Calculated properties

SnHfPtSe6, sheet by DFT (PBEsol) (remark: doubtful: the cell and its end members may not have kept one structure) => enthalpy of mixing from the two-dimensional end members SnPt2Se6 and SnHf2Se6 of the same structure type 17.13 meV per atom